| crystal | space group | theory | maximum directional plasma frequency ωp,max [eV] | ρλ product [10⁻¹⁶ Ω m²] | product of bulk resistivity and mean free path along the most favourable axis [10⁻¹⁶ Ω m²] | √⟨v_F²⟩ [10⁵ m/s] | ratio of the second-smallest to the smallest plasma frequency |
|---|---|---|---|---|---|---|---|
| trigonal Sr3Ca2Pt4Zn2P6 | P-3m1 | r²SCAN | 5.31 | 21.4 | 14.3 | 7.32 | 17.7 |